With MACE-MPA-0 (machine-learned potential), we obtain for Pb₃TiO₅ (space group No. 140) a volume per atom of 16 Å³ per atom.
With WC, we obtain for Tl₃SbS₃ (space group No. 160) a volume per atom of 26 Å³ per atom.
Calculations on Ti₃VC₂N₂ (space group No. 160) (-3% biaxial strain in the (0001) plane) with GFN1-xTB (tight binding) yield a volume per atom of 9 Å³ per atom.
With PBEsol, we obtain for CdHgSe₂ (space group No. 115) a volume per atom of 28 Å³ per atom.
Calculations on Li₂Br₃ (space group No. 167) with PBEsol yield a volume per atom of 22 Å³ per atom.
Calculations on In₃GaP₄ (space group No. 217) with PET-MAD-S 1.6 (machine-learned potential) yield a volume per atom of 20 Å³ per atom.
Calculations on BaPaO3 (space group Pm-3m) with MACE-MPA-0 (machine-learned potential) yield a volume per atom of 18 Å³ per atom.
With PBEsol, we obtain for SnGe₃Te₄ (space group No. 12) (-2.4% uniaxial strain along [100]) a volume per atom of 27 Å³ per atom.